Simulation summary

With r2SCAN, we obtain for NiSnSe (space group #29) a N(E$_F$) with SOC of 0.12 per eV per atom.
Calculations on InBi$_2$ (space group #11) with r2SCAN+rVV10 yield a N(E$_F$) with SOC of 0.37 per eV per atom.
Calculations on Y$_3$Pt$_4$Ge$_6$ (space group #11) with r2SCAN yield a N(E$_F$) with SOC of 0.33 per eV per atom.
With r2SCAN, we obtain for In$_{12}$GeBi$_3$ (space group #123) a N(E$_F$) with SOC of 0.50 per eV per atom.
With r2SCAN, we obtain for YGaSn (space group #109) a N(E$_F$) with SOC of 0.41 per eV per atom.
With r2SCAN, we obtain for Ag$_{14}$AuGa (space group #38) a N(E$_F$) with SOC of 0.25 per eV per atom.
With r2SCAN+rVV10, we obtain for Y5Bi4S (space group I4/m) a N(E$_F$) with SOC of 0.25 per eV per atom.
With r2SCAN+rVV10, we obtain for CsReBr$_6$ (space group #15) a N(E$_F$) with SOC of 0.48 per eV per atom.